Pca2₁ ZrO2 with Ce on 6.25% of cation sites, the dopants filling neighbouring cation planes one after another along b, stress-free, Zr30Ce2O64 cell by r²SCAN+rVV10 => mean Bader net atomic charge on cerium 2.41 e, mean Bader net atomic charge on zirconium 2.69 e, mean Bader net atomic charge on oxygen -1.34 e
Ce-doped polar orthorhombic HfO2 (Pca2₁) with Ce on 6.25% of cation sites, (001) film at -1% biaxial strain, one quasi-random Hf30Ce2O64 cell by r²SCAN+rVV10 => mean Bader net atomic charge on cerium 2.41 e, mean Bader net atomic charge on hafnium 2.73 e, mean Bader net atomic charge on oxygen -1.35 e